Computed values

Crystal, Symmetry, Case, Theory, Remark, Result
a-SiO2 slab with 4.1 surface OH per nm², -, "reaction O-H* + Ru(EtCp)(NC4H4) → O-Ru(NC4H4)* + EtCpH (Ru(EtCp)(NC4H4) = (ethylcyclopentadienyl)(pyrrolyl)ruthenium), 1.45 nm² cell", HSE06-D3(BJ)//r2SCAN+rVV10, r2SCAN+rVV10 missed its lab check on barriers; a lower path may exist; one patch of a glass that a learned potential made; the adsorbed and transition states count from slightly different forms of the surface; the reference surface relaxed to a lower form; the slab has a lower form, "E_TS − E_IS, with the adsorbed state as initial state (IS) 2.15 eV"
TS for inward diffusion of H at Ir(111), -, "the most weakly bound atom of an adsorbed layer of 10.3 H atoms/nm² (6 per cell), with the others left on the surface, between its most stable site on the surface and that up to 2.15 Å deep", rev-vdW-DF2, the saddle leads to a state with another adatom moved, perpendicular height of hydrogen measured from the outermost atoms of the clean surface -1.13 Å; nearest H–Ir separation 1.65 Å; distance from H to its nearest H neighbor in the adlayer 2.57 Å; net Bader charge of H -0.02 e
the reaction Ru(CH2CHCHCH2)* + O* → Ru(CH2CHCHCH)* + OH* on Ru(0001), -, -, harmonic transition-state theory on r2SCAN+rVV10//rev-vdW-DF2, the same calculation in rev-vdW-DF2 missed its lab check on barriers, "log10 of the forward rate constant in s⁻¹ at 200 °C, per site at unit coverages -2.9; log10 of the forward rate constant in s⁻¹ at 300 °C, per site at unit coverages 0.0; log10 of the forward rate constant in s⁻¹ at 400 °C, per site at unit coverages 2.0; log10(k_rev/s⁻¹) at 300 °C, per site at unit coverages 3.8"
clean W(110), -, "ordered monolayer of the amine C10H6F17N (R-NH2 → RNH2*, R = 1H,1H,2H,2H-perfluorodecyl), 3.54 molecules per nm², 1 per cell", rev-vdW-DF2, -, N_gauche in the tails 0 per cell; average number of bonds anchoring the adsorbate to the surface 1 per molecule; adsorbate nitrogen to surface tungsten bond length 2.30 Å
polar o-phase (Pca21) ZrO2 (001) film with 2 layers of metal ions and vacuum on both sides, -, "polar axis c, with 2 × (O replaced by 2 F) on each face per 27 Å² cell, faces named by its polarization as cut", r2SCAN+rVV10, "not checked against measurements; the film left that phase as it relaxed, and what it became depends on the search", mean QTAIM charge of the cations in cation plane 1 from the surface at the positive end of the polarization 2.79 e; mean QTAIM charge of the cations in cation plane 2 from the surface at the positive end of the polarization 2.79 e
amorphous In-Zn-O with In:Zn = 2:1, -, "O atom (bonded to 3 In and 1 Zn at 2.00 to 2.28 Å), defect-free, quenched sample 1", r2SCAN with semicore states, such values missed their lab check; a learned potential made the glass, ¹⁷O quadrupolar coupling constant C_Q 1.51 MHz
one Ir atom on free-standing pristine monolayer 1H-WSe2, -, where it lands, r2SCAN+rVV10, -, "net Bader charge of Ir -0.12 e; Hirshfeld atomic spin moment, Ir 0.62 μ_B; total magnetic moment 1 μ_B; nearest-neighbour Ir–Se distance 2.34 Å; nearest-neighbour Ir–W distance 2.70 Å"
bare Co(0001), -, "Cl atom (bonded to 3 Co of the surface; one of 2 alike) of the adsorbed product of the step MoCl4* → MoCl3* + Cl* (earlier: MoCl5 dissociates at its bond to Cl), coverage 1.19 per nm²", r2SCAN ΔSCF on r2SCAN+rVV10 geometries, "its lab check passed, but had no case like this; the product may have lower forms", binding energy E_b of the chlorine 2p3/2 level with respect to the Fermi energy after calibration to one experimental line 198.53 eV
dissociative electron attachment to gas-phase TaHF yielding TaH⁻ + F, -, -, ωB97M-V//ωB97X-D3(BJ), not checked against measurements; a ground state's spin is unsure, thermochemical onset at 0 K 5.56 eV
tetragonal TiPbO3, -, zinc in an interstitial position (Zn_{i}), r2SCAN meta-GGA, -, "shortest Zn–O separation, defect charge +2 1.97 Å; shortest Zn–O separation, defect charge +1 1.97 Å"
AlRu, Pm-3m, "substrate-free layer, 1.05 nm thick, parallel to the (110) plane, 5 atomic layers, with 7.9 O atoms/nm² adsorbed in an ordered layer on the top face", r2SCAN meta-GGA, "magnetic here, unlike the bulk, perhaps spuriously", "relaxed interlayer spacing d_1,2 (layers numbered from the top) 2.179 Å; relaxed interlayer spacing d_2,3 (layers numbered from the top) 2.115 Å; relaxed interlayer spacing d_3,4 (layers numbered from the top) 2.110 Å"
SiGe (F-43m) with Bi on 6.25% of the Ge sites (1.5×10²¹ cm⁻³), -, "ordered alloy, periodic array of neutral dopants, at the undoped r2SCAN lattice, no spin-orbit coupling", HSE06 on r2SCAN geometries, this method missed its lab check; the sampled k-points may miss some valleys, electron optical effective mass 0.367 m_0; unscreened Drude plasma energy 2.35 eV
wurtzite AlN with 6.25% Zn and 2.08% W on the cation sublattice, -, "stress-free, one quasi-random Al44Zn3WN48 cell, single domain", r2SCAN meta-GGA, the same calculation in r2SCAN+rVV10 missed its lab check, "d33 5.5 pm/V; d31 -2.2 pm/V; d15 -2.5 pm/V; d33,f with in-plane substrate clamping, along c 4.21 pm/V"
tetragonal BaTiO3, P4mm, Ni on Ba's site, HSE06 hybrid DFT, the perfect host is probably unstable at 0 K, "shortest Ni–O separation, defect charge +1 1.79 Å; distance of the Ni atom from the lattice site, charge +1 1.49 Å; shortest Ni–O separation, defect charge 0 1.95 Å; distance of the Ni atom from the lattice site, charge 0 1.27 Å; shortest Ni–O separation, defect charge -1 2.04 Å; distance of the Ni atom from the lattice site, charge -1 1.49 Å"
ordered Hf0.5Zr0.5O2, Pc, "copper atom occupying a hafnium lattice site (CuHf), polar orthorhombic phase, Hf and Zr in alternate (001) planes, charge +2, spin 3/2, about C1 symmetry, nucleus: Zr with 7 O at 2.02 to 2.27 Å, 4.8 Å from the atom with the most spin", HSE06 hybrid DFT, "hardly checked against measurements for such a metal; a lower, rearranged state exists; the isotropic part is numerically unsure by about 3 MHz; the isotropic part lacks core polarization", ⁹¹Zr principal hyperfine coupling constant of smallest magnitude 4.29 MHz; intermediate-magnitude principal value of the ⁹¹Zr hyperfine tensor 4.60 MHz; ⁹¹Zr hyperfine interaction tensor eigenvalue of greatest magnitude 4.90 MHz
"bare WC(0001), ending in W", -, "etch step SF6(g) → 3 F (each on 1 W) + SF3 (near the surface, with no covalent bond to it), where the SF3 is held as a cation (SF6 breaking its S-F bond), 0.88 nm² cell", r2SCAN+rVV10, -, "ΔZPE of activation from the adsorbed state -0.10 eV; ZPE correction to the transition-state energy (vs. separated reactants) -0.09 eV; change in zero-point energy on adsorption, before reaction 0 eV; ZPE(product) − ZPE(separated reactants) -0.16 eV"